Calculated properties

Q: What does r2SCAN meta-GGA give for a Zn atom (bonded to 4 O; 2.69 Å from the defect) at interstitial H (charge -1; as H on metal; nearest metals Ga at 1.6 Å, Zn at 1.7 Å, Zn at 2.7 Å, Ga at 2.7 Å and Ga at 3.2 Å) in Ga-Zn-O in the amorphous phase (Ga:Zn at. ratio 1:1) (remark: such values missed their lab check; a learned potential made the glass; usually not the lowest form at this charge; includes a lasting rearrangement of the glass)?
A: The ⁶⁷Zn NMR quadrupolar coupling parameter C_Q is -29.6 MHz and the EFG tensor asymmetry is 0.69.

Task: estimate the LAK on r²SCAN geometries result for a Zn atom (bonded to 4 O; 3.88 Å from the defect) at interstitial H (charge -1; as H on metal; nearest metals Ga at 1.6 Å, Zn at 2.9 Å, Zn at 3.1 Å, Ga at 3.2 Å and Zn at 3.4 Å) in Ga-Zn-O in the amorphous phase (Ga:Zn at. ratio 1:2) (remark: such values missed their lab check; a learned potential made the glass; usually not the lowest form at this charge).
Answer: ⁶⁷Zn NMR quadrupolar coupling parameter C_Q 17.9 MHz